DFT results

## GaAlPSe (R3m)
HSE06 results
calculated E_g^dir: 2.02 eV